DFT results

Task: estimate the harmonic transition-state theory on optB88-vdW//rev-vdW-DF2 result for CF3(a) → CF2(a) + F(a) on the Mo(110) facet (remark: the same calculation in rev-vdW-DF2 missed its lab check on barriers; further bonds break past the saddle).
Answer: base-10 logarithm of the forward reaction rate constant in s⁻¹ at 200 °C 12.5, base-10 logarithm of the forward reaction rate constant in s⁻¹ at 300 °C 12.7, base-10 logarithm of the forward reaction rate constant in s⁻¹ at 400 °C 12.8 and log10 of the backward rate constant in site⁻¹ s⁻¹ at 300 °C and unit coverages 2.6

Task: estimate the harmonic transition-state theory on r2SCAN+rVV10//rev-vdW-DF2 result for the reaction NH3* + O* → NH2* + OH* on Ru(0001) precovered with 5.9 O per nm² (1.02 nm² cell) (remark: the same calculation in rev-vdW-DF2 missed its lab check on clean surfaces' barriers).
Answer: log10(k_f/s⁻¹) at 200 °C, per site at unit coverages 0.2, log10(k_f/s⁻¹) at 300 °C, per site at unit coverages 2.5, log10(k_f/s⁻¹) at 400 °C, per site at unit coverages 4.1 and log10 of the backward rate constant in site⁻¹ s⁻¹ at 300 °C and unit coverages 10.5

Task: estimate the harmonic transition-state theory on RPBE//rev-vdW-DF2 result for CH3NCH2* → CH3NCH* + H* on the Si-terminated NiSi2(111) surface.
Answer: base-10 logarithm of the forward reaction rate constant in s⁻¹ at 200 °C 4.9, base-10 logarithm of the forward reaction rate constant in s⁻¹ at 300 °C 6.3, base-10 logarithm of the forward reaction rate constant in s⁻¹ at 400 °C 7.4, log10 of the backward rate constant in site⁻¹ s⁻¹ at 300 °C and unit coverages 8.7 and log10 of the reaction probability per incident gas molecule at 300 °C -6.5

Task: estimate the harmonic transition-state theory on optB88-vdW//rev-vdW-DF2 result for the reaction CH3CN* → CH3C* + N* on Ir(111) (remark: the same calculation in rev-vdW-DF2 missed its lab check on barriers).
Answer: base-10 logarithm of the forward reaction rate constant in s⁻¹ at 200 °C 3.5, base-10 logarithm of the forward reaction rate constant in s⁻¹ at 300 °C 5.3, base-10 logarithm of the forward reaction rate constant in s⁻¹ at 400 °C 6.5, log10 of the backward rate constant in site⁻¹ s⁻¹ at 300 °C and unit coverages -2.2 and log10 of the reaction probability per incident gas molecule at 300 °C -1.5

Task: estimate the harmonic transition-state theory on RPBE//rev-vdW-DF2 result for the RhH(CO)* fragmentation step giving RhH* + CO* on an Rh(111) slab.
Answer: base-10 logarithm of the forward reaction rate constant in s⁻¹ at 200 °C 11.4, base-10 logarithm of the forward reaction rate constant in s⁻¹ at 300 °C 11.7, base-10 logarithm of the forward reaction rate constant in s⁻¹ at 400 °C 11.9 and log10 of the backward rate constant in site⁻¹ s⁻¹ at 300 °C and unit coverages 10.9

Q: What does harmonic transition-state theory on rev-vdW-DF2 give for the reaction Rh(CH3C(O)CC(CH3)O)(acac)* → Rh(acac)* + CH3C(O)CC(CH3)O* on Al/Rh-terminated RhAl(110) (acac: acetylacetonate) (remark: this method missed its lab check on barriers; the barrier may be too low, as DFT didn't follow the whole path)?
A: The base-10 logarithm of the forward reaction rate constant in s⁻¹ at 200 °C is 7.8, the base-10 logarithm of the forward reaction rate constant in s⁻¹ at 300 °C is 8.8, the base-10 logarithm of the forward reaction rate constant in s⁻¹ at 400 °C is 9.5 and the log10 of the backward rate constant in site⁻¹ s⁻¹ at 300 °C and unit coverages is 5.5.

Task: estimate the harmonic transition-state theory on RPBE//rev-vdW-DF2 result for the surface reaction CH3C(O)CHO* + O* ⟶ CH3C(O)CO* + OH* on the Cu(111) slab.
Answer: log10(k_f/s⁻¹) at 200 °C, per site at unit coverages 5.3, log10(k_f/s⁻¹) at 300 °C, per site at unit coverages 6.9, log10(k_f/s⁻¹) at 400 °C, per site at unit coverages 8.0 and log10 of the backward rate constant in site⁻¹ s⁻¹ at 300 °C and unit coverages 3.4

Q: What does harmonic transition-state theory on RPBE//rev-vdW-DF2 give for the reaction SiCl3I(a) → SiCl2I(a) + Cl(a) on PtSi(011), Si termination, b < a < c axis convention (remark: further bonds break past the saddle; the reactant is unbound in this method, so this means little)?
A: The base-10 logarithm of the forward reaction rate constant in s⁻¹ at 200 °C is 6.7, the base-10 logarithm of the forward reaction rate constant in s⁻¹ at 300 °C is 7.8 and the base-10 logarithm of the forward reaction rate constant in s⁻¹ at 400 °C is 8.6.

Q: What does harmonic transition-state theory on rev-vdW-DF2 give for the reaction Al(CH3)2Cl* + RuCl4* → Al(CH3)2Cl2* + RuCl3* on Al-terminated RuAl(100) (remark: this method missed its lab check on barriers; close to its periodic image, so may depend on the cell's size; further bonds break past the saddle)?
A: The log10(k_f/s⁻¹) at 200 °C, per site at unit coverages is 3.9, the log10(k_f/s⁻¹) at 300 °C, per site at unit coverages is 5.4 and the log10(k_f/s⁻¹) at 400 °C, per site at unit coverages is 6.3.

Q: What does harmonic transition-state theory on rev-vdW-DF2 give for the dissociation of SiF3CH3* into SiF2CH3* and F* on the Si-terminated (112) surface of tetragonal MoSi2 precovered with 14.5 F atoms/nm² (1.24 nm² cell) (remark: this method missed its lab check on clean surfaces' barriers; the surface itself rearranges; the layer rearranges into a lower form than its reference; an adsorbed state may be short-lived; the layer has a lower arrangement that the search missed; counts from the reactant's rearranged layer; the top may be too high, as its layer is in a higher form than the reactant's; may include a further rebuilding of the surface)?
A: The base-10 logarithm of the forward reaction rate constant in s⁻¹ at 200 °C is -14.7, the base-10 logarithm of the forward reaction rate constant in s⁻¹ at 300 °C is -10.0 and the base-10 logarithm of the forward reaction rate constant in s⁻¹ at 400 °C is -6.8.